First-principles data

1. Al(acac)(CH3)2 adsorbed on Al/Sc-terminated Al3Sc(111), acac: acetylacetonate: rev-vdW-DF2 maximum Al-C bond length within the adsorbate 2.12 Å, longest C–C bond in the adsorbed species 1.52 Å, maximum C-O bond length within the adsorbate 1.54 Å